When one HF molecule in non-crystalline Si4O5N2 is calculated with transition-state theory on PBE0-D3(BJ) on r2SCAN+rVV10 geometries (remark: not checked against measurements; a learned potential made the glass; for the intact gas, which may also react with the glass; uncertain by an order of magnitude or more; a real film may be far more permeable; in some cells the gas reacts beyond the saddle, or one of the path's saddles is unconfirmed, so the barrier may be too low, or the top is approximate, as no saddle converged), the log10 of the permeability in mol/(m s Pa) (dilute gas, 200 °C, median over 5 cells) is -22.0, the log10 of the permeability in mol/(m s Pa) (dilute gas, 400 °C, median over 5 cells) is -19.9 and the log10 of the permeability in mol/(m s Pa) (dilute gas, 900 °C, median over 5 cells) is -17.7.